Calculated properties

1. SrRh2Ga2 (I4/mmm): r2SCAN meta-GGA theoretical band-gap energy 0.00 eV
2. C10H18CaO5 (P-1): HSE06 hybrid DFT theoretical band-gap energy 7.00 eV
3. KNaCd3O4 (Cm): HSE06 hybrid DFT theoretical band-gap energy 1.73 eV
4. LaNi2SnSb (P4/nmm): r2SCAN meta-GGA theoretical band-gap energy 0.00 eV